Computed values

| Formula | Space group | Method | Bulk modulus B [GPa] |
|---|---|---|---|
| LaNaOSe | P4/nmm | PBEsol | 59 |
| AuIn2Pd | P-3m1 | HSE06 | 88 |
| Ba2CaOSi | C2/m | PBEsol | 44 |
| Hf3S2Se2Te2 | C2/m | rVV10 | 30 |
| Br6In2KLa | R3 | PBEsol | 13 |
| AgBeCuSnTe4 | I-4 | PBEsol | 52 |
| MgSSe4TeZn5 | Cm | PBEsol | 60 |
| GaSbSn | P-3m1 | HSE06 | 47 |
| AlBrHgTe | P3m1 | PBEsol | 13 |
| AsAu2Ca2Sb | P3m1 | r2SCAN | 58 |
| BaSrPtO3 | C2/m | PBEsol | 107 |
| AuCuTaZn | F-43m | HSE06 | 170 |
| Cu4GeMg2S8Si | Pm | SevenNet-l3i5 (machine-learned potential) | 69 |
| Y4O | Pm-3m | PBEsol | 66 |
| Al2P2Se5S | Cm | PET-OMAD-S+D3(BJ) (machine-learned potential) | 28 |
| CsIF6 | R-3m | SevenNet-l3i5 (machine-learned potential) | 15 |